Compound	Space group	System	Theory	Remark	Result
wurtzite AlN with Be on 4.17% of the cation sites and Ti on 4.17% of the cation sites	-	stress-free, one quasi-random Al44Be2Ti2N48 cell	DFT (r2SCAN)	not checked against measurements	a lattice parameter 3.108 Å; unit-cell parameter c 4.962 Å
tin interstitial in amorphous La2O3	-	charge +2, mean over cells	DFT (r2SCAN)	not checked against measurements; a learned potential made the glass; a saddle is unconfirmed; a lower path may be missing; the glass settles at the lowest site, which raises the barrier	Em for migration 10 Å away from the lowest-energy site 5.03 eV
gaseous IrH(CH3)Cl3	-	-	ωB97M-V//ωB97X-D3(BJ)	a species has a lower, rearranged form; strong spin-orbit coupling is left out	singlet–triplet gap (ET − ES) 20.9 kJ/mol
aqueous complex-formation reaction Co(C5H7O2)(H2O)4⁺ + C5H7O2⁻ = Co(C5H7O2)2(H2O)2⁰ + 2 H2O	-	ligand, in any protonation state: acetylacetonate	r2SCAN-D4/SMD//B3LYP-D4 with no outer waters	the same calculation in ωB97M-V/SMD missed its lab check; the method's mean absolute error on like measurements is 10.1 log units	base-10 logarithm of the binding constant K at 25 °C 13.1
Pca2₁ Hf0.5Zr0.5O2 with 3.12% Ba on cation sites, compensated by vacancies on 1.56% of O sites	-	(001) film at -1% biaxial strain, one quasi-random Zr16Hf15BaO63 cell, lowest unconstrained path found for polarization reversal in 32 formula units	HSE06 on r2SCAN+rVV10 geometries	-	calculated bandgap energy (at the transition state) 5.45 eV
gas-phase protolysis Ni(CH2CHCH2)Cp + CH3C(O)OH → Ni(CH3C(O)O)Cp + CH3CHCH2	-	-	PBE0-D3(BJ)//ωB97X-D3(BJ)	the same calculation in ωB97M-V missed its lab check on activation energies; spin-contaminated; part of the path wasn't followed, so the barrier may be higher	enthalpic barrier at 298 K from infinitely separated reactants along the singlet reaction path 57.8 kJ/mol
bond scission in Al(CH3)2Cl* to give Al(CH3)Cl* and CH3* on Al-terminated Al3Ti(110) with a pre-existing I adlayer of 6.4 atoms per nm²	-	1.4 nm² cell	harmonic transition-state theory on r2SCAN+rVV10//rev-vdW-DF2	the same calculation in rev-vdW-DF2 missed its lab check on clean surfaces' barriers; the surface itself rearranges; the layer rearranges into a lower form than its reference; an adsorbed state may be short-lived; the layer has a lower arrangement that the search missed; the barrier may be too high, as the path starts above the reactants' lowest state; counts from the reactant's rearranged layer; the top may be too high, as its layer is in a higher form than the reactant's; DFT didn't follow the whole path; may be too fast, as any rise to the separated fragments isn't counted	log10(k1/s⁻¹), forward step, T = 200 °C -8.9; log10(k1/s⁻¹), forward step, T = 300 °C -5.4; log10(k1/s⁻¹), forward step, T = 400 °C -3.0
boron nitride	F-43m, cubic	vanadium-for-boron substitution, charge -1, spin 3/2, about C3v symmetry, nucleus: B with 4 N at 1.50 to 1.59 Å, 2.57 Å from the atom with the most spin, mean of 3 alike	DD-PBE0 on HSE06 geometries	-	isotropic hyperfine parameter a for ¹¹B 3.11 MHz; A_dip(¹¹B) (A∥ = A_iso + 2A_dip) 1.34 MHz; Voronoi spin population of the atom 0.018 electrons
gold	Fm-3m, cubic	substitutional silver dopant (AgAu)	DFT (r2SCAN)	-	Bader charge on Ag 0.30 e; Ag magnetic moment 0 μ_B; closest Ag-Au contact 2.91 Å
perovskite BaZrO3 with 1 Bi for Ba and 1 K for Ba in 8 formula units	-	lowest arrangement found, stress-free, space group Pm, pseudocubic axes a ≤ b ≤ c, single domain at 0 K and fixed strain	r2SCAN+rVV10 with PBEsol's Born charges and ε∞	not checked against measurements; the cell is polar, so this may be a frozen ferroelectric's response	differential permittivity along a averaged over fields from −1 to +1 MV/cm 41.3; induced polarization P_ind (1 MV/cm, E ∥ a) 3.57 μC cm⁻²; stored energy density ∫E dP from 0 to 1 MV/cm along a 1.79 J/cm³
Ta substituting for Ru at the coincidence interface of RuAl(110) with Ti-terminated TiN(111)	-	one solute atom per 1.64 nm², matched at 13:21 surface cells, rotated by 11.3°, TiN strained by 1.7% and -1.2%	RPBE	the same calculation in r2SCAN missed its lab check; an idealized interface, with no sites tried inside the TiN; the conductor would break within itself first	effect of solute on work of separation, per solute atom, Rice-Wang (positive = cohesion-enhancing, negative = embrittling), RuAl-side fracture surface carrying the solute -1.00 eV
the reaction Al(N(CH3)2)* → Al* + N(CH3)2* on Al/Rh-terminated RhAl(110) precovered with 4.0 Cl per nm²	-	1.01 nm² cell	harmonic transition-state theory on RPBE//rev-vdW-DF2	the barrier may be too high, as the path starts above the reactants' lowest state; the layer rearranges into a higher form than its reference, and a lower one may exist	log10(k1/s⁻¹), forward step, T = 200 °C -11.1; log10(k1/s⁻¹), forward step, T = 300 °C -7.1; log10(k1/s⁻¹), forward step, T = 400 °C -4.3
SiH4* + F* → SiH3* + HF* on Si-terminated Mo3Si(110) with a F precoverage of 17.7 per nm²	-	1.35 nm² cell	r2SCAN+rVV10//rev-vdW-DF2	the same calculation in rev-vdW-DF2 missed its lab check on clean surfaces' barriers; the surface itself rearranges; it may split as it lands; the layer rearranges into a higher form than its reference, and a lower one may exist; only an estimate, as no saddle converged	ΔE‡ from the separately adsorbed reactants 2.70 eV
gas-phase dissociation PH(NEt2)2⁺ → PH(NEt2) + NEt2⁺ (rearranged)	-	-	ωB97M-V//ωB97X-D3(BJ)	not checked against measurements	dissociation energy D_0 0.82 eV
In-Ga-Zn oxide (amorphous, 1:2:1 metal atomic ratio)	-	Ga atom (bonded to 4 O; 3.66 Å from the defect) at an O vacancy (charge 0; the missing O was bonded to 1 In, 1 Ga and 1 Zn; nearest metals In at 1.3 Å, Ga at 1.7 Å, Zn at 3.2 Å, In at 3.4 Å and Zn at 3.5 Å)	LAK on r2SCAN geometries	such values missed their lab check; a learned potential made the glass; includes a lasting rearrangement of the glass	⁷¹Ga quadrupole coupling C_Q (eQV_zz/h) 14.3 MHz
gaseous MgCp(SiMe3)	-	name: (cyclopentadienyl)(trimethylsilyl)magnesium	ωB97M-V//ωB97X-D3(BJ)	the ion is at best metastable	Mg-centred 3s character of the orbital holding the additional electron in the structurally relaxed anion 40 %; Si-centred 3p character of the orbital holding the additional electron in the structurally relaxed anion 8 %; Si-centred 3s character of the orbital holding the additional electron in the structurally relaxed anion 7 %; C-centred 2p character of the orbital holding the additional electron in the structurally relaxed anion 5 %; weight of the relaxed anion's excess-electron orbital outside the span of the occupied free-atom shells 38 %; excess-electron orbital RMS radius (optimised anion) 3.1 Å
carbon	Fd-3m, cubic	substitutional molybdenum dopant (MoC), charge +2, Mo relaxed off the site, no free-carrier scattering, 1e20 defects/cm³	r2SCAN + T-matrix and Boltzmann transport	this method missed its lab check on dopants that give free carriers	phonon heat conductivity at a temperature of 200 K 663 W m-1 K-1; phonon heat conductivity at a temperature of 400 K 351 W m-1 K-1; phonon heat conductivity at a temperature of 600 K 319 W m-1 K-1
the aqueous equilibrium [Mn(SO4)(H2O)5] + SO4²⁻ ⇌ [Mn(SO4)2(H2O)4]²⁻ + H2O	-	ligand, in any protonation state: sulfate	ωB97M-V/SMD//B3LYP-D4 with no outer waters	this method missed its lab check; the method's mean absolute error on like measurements is 9.3 log units	base-10 logarithm of the binding constant K at 25 °C 6.9; standard-state reaction Gibbs free energy (25 °C) -39.2 kJ/mol
Si2N2O	Cmc21	B on Si's site next to C on N's site, charge 0, atom: Si with 1 O at 1.62 Å, 2 N at 1.71 to 1.72 Å and 1 C at 1.87 Å, 1.9 Å from the defect	DFT (r2SCAN)	-	Si Bader charge q (ground state) 3.06 e; change in Si Bader charge relative to the perfect crystal -0.07 e
the gas-phase protolysis WO(OH)3Cl + H2O → WO(OH)4 + HCl	-	-	PW6B95-D3(BJ)//ωB97X-D3(BJ)	the same calculation in ωB97M-V missed its lab check on activation energies; the saddle lies below the separated products	enthalpic barrier at 298 K from infinitely separated reactants along the singlet reaction path 4.4 kJ/mol
adsorbed Hf atom (Hf_ad) on free-standing monolayer 1T-HfS2	-	-	r2SCAN+rVV10	such values missed their lab check	acceptor level (0/−) above Ev 1.52 eV; acceptor level (0/−) below Ec 0.10 eV; CTL (0/-1) w.r.t. vacuum -5.19 eV; double acceptor level (−/2−) above Ev 1.91 eV; double acceptor level (−/2−) below Ec -0.28 eV; CTL (-1/-2) w.r.t. vacuum -4.80 eV
In-Ga-Zn oxide (amorphous, 1:1:4 metal atomic ratio)	-	O atom (bonded to 2 In and 2 Zn; to 2 In and 1 Zn without the defect; 3.46 Å from the defect) at an O vacancy with one H 3.8 Å away (charge -1; as H on metal; the missing O was bonded to 1 In, 1 Ga and 2 Zn; the metals nearest to the vacant site are Zn at 1.6 Å, In at 1.6 Å, Zn at 2.1 Å, Zn at 2.4 Å and Ga at 2.9 Å)	DFT (r2SCAN)	not checked against measurements; a learned potential made the glass; it may ionize in a larger cell; metals trap two of the electrons, and in HSE06 such forms are almost never as stable as charge +1; without the cell's charged background, about 0.2 eV higher per unit of positive charge; with the core hole its sign may differ	ΔEB(O 1s, initial state) with respect to the pristine-film O average -0.46 eV; initial-state contribution to the O 1s binding energy shift, referenced to the same atom with no defect present 0.27 eV
cobalt disilicide	Fm-3m, cubic	fluorite-type structure, in tension along [211], other stresses relaxed	DFT (r2SCAN)	past the first instability in r2SCAN	lateral strain in the [01-1] direction at 17.5% elongation -9.0 %; lateral strain in the [01-1] direction at 20% elongation -9.7 %; lateral strain in the [01-1] direction at 22.5% elongation -10.5 %; lateral strain in the [01-1] direction at 25% elongation -11.6 %; lateral strain in the [01-1] direction at 26.2% elongation -12.2 %; lateral strain in the [01-1] direction at 27.5% elongation -13.5 %
gaseous Mo(NtBu)(NH2)	-	name: amido(tert-butylimido)molybdenum	G0W0@ωB97X-D3(BJ)//ωB97X-D3(BJ)	not checked against measurements	negative of the energy of occupied level 13 relative to vacuum, counted from the highest, degenerate levels grouped 13.1 eV; negative of the energy of occupied level 14 relative to vacuum, counted from the highest, degenerate levels grouped 13.3 eV; negative of the energy of occupied level 15 relative to vacuum, counted from the highest, degenerate levels grouped 13.8 eV; negative of the energy of occupied level 16 relative to vacuum, counted from the highest, degenerate levels grouped 15.1 eV; negative of the energy of occupied level 17 relative to vacuum, counted from the highest, degenerate levels grouped 15.3 eV; negative of the energy of occupied level 18 relative to vacuum, counted from the highest, degenerate levels grouped 15.4 eV